DFT results

| Formula | System | Functional | Net spin on the atom (in its Voronoi cell) [electrons] |
|---|---|---|---|
| diamond (C) | Tc_C defect, charge 0, spin 1/2, about D2d symmetry, nucleus: C with 4 C at 1.52 to 1.54 Å, 5.06 Å from the atom with the most spin, mean of 4 alike | r2SCAN on HSE06 geometries | 0.002 |